crystal  system  theory  remark  result
hydroxylated hexagonal La2O3(0001), with 10.0 OH per nm²  reaction O-H* + TaCl5 → O-TaCl4* + HCl (first ligand exchange), 1.20 nm² cell  r²SCAN+rVV10  other bonds change too; the saddle covers only a later part of the step; the saddle may be that of another motion  zero-point correction to the activation barrier (from the adsorbed state) -0.09 eV
F-terminated Si(111) (one F per top-layer Si atom)  surface F atom (bonded to Si, and to Zr of the adsorbate; level with the adsorbate-free surface's top heavy atom) beside reacted ZrCl4 (split into Cl3FZr (with F from the slab, on F) and Cl (on Si)), coverage 0.87 per nm²  r²SCAN on r²SCAN+rVV10 geometries  an idealized termination; other products may be lower  Bader charge of F (ground state) -0.87 e; Bader charge of F (with the core hole, counting its charge) -0.09 e
third transition state in the aqueous cleavage of the Ge-Ge bond of Ge(GeH3)(OH)2-GeH3 (a cluster model of germanium) by HF2⁻  3 further explicit waters, etchant at 1 mol/L, associative path; at this point: H transfer  ωB97M-V/SMD//B3LYP-D4  -  intrinsic atomic orbital charge on the central Ge 1.39 e; intrinsic atomic orbital charge on the leaving Ge -0.19 e
β-Si3N4(0001) with 6.0 Si-H and 6.0 NH per nm²  Br atom (no bond to the surface; accepting 3 H bonds from N) of reacted HBr (split into Br (with no bond to the surface) and H (on N)), coverage 0.67 per nm²  r²SCAN ΔSCF on r²SCAN+rVV10 geometries  not checked against measurements; other products may be lower  core-level Br 3d5/2 binding-energy shift (relative to Br bonded to H in gaseous HBr) -5.90 eV; initial-state part of the Br 3d5/2 shift (relative to Br bonded to H in gaseous HBr) -3.64 eV; final-state (screening) part of the Br 3d5/2 shift (relative to Br bonded to H in gaseous HBr) -2.26 eV